DFT results

amorphous InGaZnO4 of low density (5.24 g/cm³), O atom (neighbours Zn at 1.92 Å (which has 3 O), Ga at 1.92 Å (4 O), Zn at 1.99 Å (4 O); 2.44 Å from the defect) at an O vacancy holding one H (charge +1; as H on metal; the missing O was bonded to 2 Ga and 1 Zn; nearest metals Ga at 1.8 Å, Ga at 2.1 Å, Zn at 2.7 Å, In at 3.6 Å and In at 3.9 Å)
functional: HSE06 on r2SCAN geometries
remark: such values missed their lab check; a learned potential made the glass
¹⁷O C_Q: 3.78 MHz
asymmetry η<sub>Q</sub> of the quadrupole coupling tensor: 0.24